Simulation summary

crystal	symmetry	case	method	remark	result
TiTaMo$_{3}$(010) slab	#42	film 9.1 angstroms in thickness	N12	doubtful: it includes the strain energy of another functional's geometry	surface formation energy 2.7 J/m^2
BaMgAg	Pnma	(001) surface, 13.5 Å film	MACE-MPA-0 (machine-learned potential)	-	surface formation energy 0.4 J/m^2
InSn(110) slab	#141	film 8.6 angstroms in thickness	LDA	doubtful: it includes the strain energy of another functional's geometry	surface formation energy 0.6 J/m^2
AuAsTe	Pnma	(001) surface, 8.6 Å film	HSE06	doubtful: this k-mesh is coarse for a metal	work function 5.2 eV
MnFe$_{3}$Co(100) slab	#44	film 3.6 angstroms in thickness	HISS	-	calculated VBM–CBM gap 0.0 eV
VSe5	-	Mo substituting for V in a sheet, 1 in 6	PBEsol	-	electron spin polarization in an energy window around E$_{F}$ 34.88 %; total spin magnetic moment of the cell 3.759 Bohr magnetons; largest on-site spin moment 0.979 Bohr magnetons
Ta$_{2}$Ru	#139	-	r²SCAN	-	calculated VBM–CBM gap 0.0 eV
Sr$_{2}$Sn$_{2}$Bi	#65	-	vdW-DF	-	calculated VBM–CBM gap 0.0 eV
CdSrCa3O5	Cm	-	r²SCAN	-	calculated VBM–CBM gap 3.3 eV
β-Cr$_{2}$N	#162	In replacing Cr, 1 of 18 replaced	optB88-vdW	-	mean density of states in a window of roughly ±0.4 eV centred on E$_{F}$ 1.063 states/eV per atom
TiCrP8	C2	-	HSE06	doubtful	calculated VBM–CBM gap 0.0 eV
WMoSTe3	Pm	I substituting for Te (site 3 of 6), 1 in 12	rVV10	-	mean density of states in a window of roughly ±0.4 eV centred on E$_{F}$ 0.370 states/eV per atom
Ni$_{7}$Zn$_{3}$	#12	-	HSE06	-	calculated VBM–CBM gap 0.0 eV
Y4CuIn	P21/m	(001) surface, 8.4 Å film	r²SCAN	-	surface formation energy 1.2 J/m^2
HgTe	#154	Pt replacing Hg, 1 of 12 replaced	rev-vdW-DF2	doubtful: it includes the strain energy of another functional's geometry	ΔE$_{sub}$ 0.5 eV
Zr2NbSe6	-	As substituting for Se (next to 1 Nb and 2 Zr) in a sheet, 1 in 18	r²SCAN	-	unit-cell parameter a 3.704 Å; lattice parameter b 19.33 Å; height difference Δz between the highest and lowest atoms 3.242 Å; avg. dopant–NN distance (3 neighbors) 2.628 Å; change in the in-plane area per atom 0.367 %